solid Lu(C13H32N3Si2)(hmds)2 (C13H32N3Si2 has SMILES CC(C)N=C([N-]C(C)C)N([Si](C)(C)C)[Si](C)(C)C), molecular crystal, space group P21/c, Z = 4 in the primitive cell, hypothetical structure based on the Ce analogue by rev-vdW-DF2 (remark: this method missed its lab check on differences between like compounds; this functional's sublimation energies depend on the pseudopotentials) → static sublimation energy without vibrational contributions 164.7 kJ mol⁻¹, sublimation enthalpy at 298 K from the static energy with a −2RT correction 159.8 kJ mol⁻¹, energy required to separate the crystal into isolated molecules frozen at their crystal geometry 177.8 kJ mol⁻¹, ΔE<sub>relax</sub> (isolated molecule, crystal geometry → optimized geometry) -13.1 kJ mol⁻¹
the sublimation Al2(C7H16NO)2(tBu)4(s) → Al2(C7H16NO)2(tBu)4(g) (C7H16NO has SMILES CC(C)(C)NCCC[O-]), molecular crystal, space group C2/c, 4 formula units per primitive cell, hypothetical packing copied from the Ga analogue, an ordered model of a disordered crystal by r²SCAN+rVV10//rev-vdW-DF2 (remark: the same calculation in rev-vdW-DF2 missed its lab check on differences between like compounds) → static sublimation energy without vibrational contributions 194.5 kJ mol⁻¹, sublimation enthalpy at 298 K from the static energy with a −2RT correction 189.5 kJ mol⁻¹
sublimation Ga2(CH2SiMe3)4(dmae)2(s) → Ga2(CH2SiMe3)4(dmae)2(g) (CH2SiMe3 has SMILES C[Si](C)(C)[CH2-]), molecular crystal, space group C2/c, Z = 2 in the primitive cell, hypothetical structure based on the In analogue by r²SCAN-D4//rev-vdW-DF2 (remark: the same calculation in rev-vdW-DF2 missed its lab check on differences between like compounds) → static sublimation energy without vibrational contributions 151.9 kJ mol⁻¹, sublimation enthalpy at 298 K from the static energy with a −2RT correction 147.0 kJ mol⁻¹, D4 contribution to ΔE<sub>sub</sub> (static) 112.2 kJ mol⁻¹
solid Ti(C12H14NO)2(NMe2)2 (C12H14NO has SMILES CC([O-])=CC(C)=Nc1ccc(C)cc1), molecular crystal, space group P21/c, Z = 4 in the primitive cell, hypothetical structure based on the Hf analogue by rev-vdW-DF2 (remark: this method missed its lab check on differences between like compounds; this functional's sublimation energies depend on the pseudopotentials) → static sublimation energy without vibrational contributions 157.8 kJ mol⁻¹, sublimation enthalpy at 298 K from the static energy with a −2RT correction 152.8 kJ mol⁻¹, energy required to separate the crystal into isolated molecules frozen at their crystal geometry 167.3 kJ mol⁻¹, ΔE<sub>relax</sub> (isolated molecule, crystal geometry → optimized geometry) -9.6 kJ mol⁻¹
solid Hf(C11H19O4)2(NMe2)2 (C11H19O4 has SMILES CC(C)(C)OC(=O)C=C([O-])OC(C)(C)C), molecular crystal, space group P-1, Z = 4 in the primitive cell, hypothetical structure based on the Ti analogue by PBE0-D4//rev-vdW-DF2 (remark: the same calculation in rev-vdW-DF2 missed its lab check on differences between like compounds) → static sublimation energy without vibrational contributions 119.2 kJ mol⁻¹, sublimation enthalpy at 298 K from the static energy with a −2RT correction 114.2 kJ mol⁻¹, D4 contribution to ΔE<sub>sub</sub> (static) 140.6 kJ mol⁻¹
solid Co(C13H24N2)(CH2SiMe3)2 (C13H24N2 has SMILES Cc1c(C)[n+](C(C)(C)C)[c-]n1C(C)(C)C, CH2SiMe3 has SMILES C[Si](C)(C)[CH2-]), molecular crystal, space group P21/c, Z = 4 in the primitive cell by PBE0-D4//rev-vdW-DF2 (remark: the same calculation in rev-vdW-DF2 missed its lab check on differences between like compounds) → static sublimation energy without vibrational contributions 141.0 kJ mol⁻¹, sublimation enthalpy at 298 K from the static energy with a −2RT correction 136.1 kJ mol⁻¹, D4 contribution to ΔE<sub>sub</sub> (static) 152.5 kJ mol⁻¹
the sublimation 1/2 Fe2(C9H20N3)2(hmds)2(s) → FeC15H38N4Si2(g) (C9H20N3 has SMILES CCN(CC)C(=[N-])N(CC)CC), molecular crystal, space group P-1, 2 formula units per primitive cell by rev-vdW-DF2 (remark: this method missed its lab check on differences between like compounds; the crystal's bond lengths may be wrong, to judge by measurements; this functional's sublimation energies depend on the pseudopotentials) → static sublimation energy without vibrational contributions 245.1 kJ mol⁻¹, sublimation enthalpy at 298 K from the static energy with a −2RT correction 240.1 kJ mol⁻¹
sublimation V2(OiPr)8(s) → V2(OiPr)8(g), P-1 phase, molecular solid, 1 formula unit in each primitive cell by PBE0-D4//rev-vdW-DF2 (remark: the same calculation in rev-vdW-DF2 missed its lab check on differences between like compounds) → static sublimation energy without vibrational contributions 119.1 kJ mol⁻¹, Δ<sub>sub</sub>H at 298 K 116.6 kJ mol⁻¹, D4 contribution to ΔE<sub>sub</sub> (static) 142.7 kJ mol⁻¹
solid Zr(C20H29)(C7H7) (C20H29 has SMILES c1c(C2CCCC2)c[c-](C2CCCC2)c1C1CCCC1, C7H7 has SMILES C1=CC=C[CH-]C=C1), molecular crystal, space group Pna21, 8 formula units per primitive cell, an ordered model of a disordered crystal by PBE0-D4//rev-vdW-DF2 (remark: the same calculation in rev-vdW-DF2 missed its lab check on differences between like compounds) → static sublimation energy without vibrational contributions 136.7 kJ mol⁻¹, sublimation enthalpy at 298 K from the static energy with a −2RT correction 131.8 kJ mol⁻¹, D4 contribution to ΔE<sub>sub</sub> (static) 160.9 kJ mol⁻¹
sublimation 1/2 Ti2(iPr-amd)2Cl6(s) → TiC8Cl3H17N2(g), molecular crystal, space group P21/c, Z = 2 in the primitive cell by rev-vdW-DF2 (remark: this method missed its lab check on differences between like compounds; this functional's sublimation energies depend on the pseudopotentials) → static sublimation energy without vibrational contributions 121.5 kJ mol⁻¹, Δ<sub>sub</sub>H at 298 K 117.4 kJ mol⁻¹
solid Cr(tBu-amd)2(C5H7N2) (C5H7N2 has SMILES Cc1cc(C)[n-]n1), molecular crystal, space group P21/c, 4 formula units per primitive cell by r²SCAN+rVV10//rev-vdW-DF2 (remark: the same calculation in rev-vdW-DF2 missed its lab check on differences between like compounds) → static sublimation energy without vibrational contributions 146.1 kJ mol⁻¹, sublimation enthalpy at 298 K from the static energy with a −2RT correction 141.1 kJ mol⁻¹
solid Hf(C11H23N2)(C5Me5)(Me)2 (C11H23N2 has SMILES CCN=C([N-]C(C)(C)C)C(C)(C)C), ordered model of a disordered molecular solid, space group P21/c, 4 formula units in the primitive cell, assumed isostructural with the zirconium analog by PBE0-D4//rev-vdW-DF2 (remark: the same calculation in rev-vdW-DF2 missed its lab check on differences between like compounds) → static sublimation energy without vibrational contributions 108.0 kJ mol⁻¹, sublimation enthalpy at 298 K from the static energy with a −2RT correction 103.0 kJ mol⁻¹, D4 contribution to ΔE<sub>sub</sub> (static) 125.1 kJ mol⁻¹
solid Ni(C11H25NPS)2 (C11H25NPS has SMILES CC(C)N=P([S-])(C(C)(C)C)C(C)(C)C), molecular crystal, space group P21/c, Z = 4 in the primitive cell by rev-vdW-DF2 (remark: this method missed its lab check on differences between like compounds; this functional's sublimation energies depend on the pseudopotentials) → static sublimation energy without vibrational contributions 152.7 kJ mol⁻¹, sublimation enthalpy at 298 K from the static energy with a −2RT correction 147.8 kJ mol⁻¹, energy required to separate the crystal into isolated molecules frozen at their crystal geometry 159.3 kJ mol⁻¹, ΔE<sub>relax</sub> (isolated molecule, crystal geometry → optimized geometry) -6.5 kJ mol⁻¹
solid La(C13H28N3)(C5H5)2 (C13H28N3 has SMILES CC(C)N=C([N-]C(C)C)N(C(C)C)C(C)C), molecular crystal, space group P21/c, Z = 4 in the primitive cell, hypothetical structure based on the Y analogue by r²SCAN-D4//rev-vdW-DF2 (remark: the same calculation in rev-vdW-DF2 missed its lab check on differences between like compounds) → static sublimation energy without vibrational contributions 125.1 kJ mol⁻¹, sublimation enthalpy at 298 K from the static energy with a −2RT correction 120.1 kJ mol⁻¹, D4 contribution to ΔE<sub>sub</sub> (static) 86.4 kJ mol⁻¹
solid La(hmds)(C5Me5)2, molecular crystal, space group P-3, 6 formula units per primitive cell by r²SCAN-D4//rev-vdW-DF2 (remark: the same calculation in rev-vdW-DF2 missed its lab check on differences between like compounds) → static sublimation energy without vibrational contributions 129.8 kJ mol⁻¹, sublimation enthalpy at 298 K from the static energy with a −2RT correction 124.9 kJ mol⁻¹, D4 contribution to ΔE<sub>sub</sub> (static) 96.5 kJ mol⁻¹
solid Cu4Ni2(dmae)4(acac)2(OH)2Cl4, molecular crystal, space group P21/c, Z = 2 in the primitive cell by rev-vdW-DF2 (remark: this method missed its lab check on differences between like compounds; the crystal's electronic state is unsure; this functional's sublimation energies depend on the pseudopotentials) → static sublimation energy without vibrational contributions 243.8 kJ mol⁻¹, sublimation enthalpy at 298 K from the static energy with a −2RT correction 238.9 kJ mol⁻¹, energy required to separate the crystal into isolated molecules frozen at their crystal geometry 265.6 kJ mol⁻¹, ΔE<sub>relax</sub> (isolated molecule, crystal geometry → optimized geometry) -21.8 kJ mol⁻¹